Calculated properties

[r²SCAN ΔSCF on r²SCAN+rVV10 geometries] (101) surface of α-cristobalite SiO2 with a single-silanol density of 4.9 nm⁻², C atom (in C5H13O2Si; bonded to 2 H and 2 C) of the adsorbed product of the step O-H* + Si(nPr)(OMe)3 → O-Si(nPr)(OMe)2* + MeOH, at a coverage of 0.61/nm² (remark: its lab check passed, but had no case like this; the product may have lower forms): core-level C 1s binding energy (from the vacuum level of the adsorbate-free surface, calibrated to one measured line) = 290.55 eV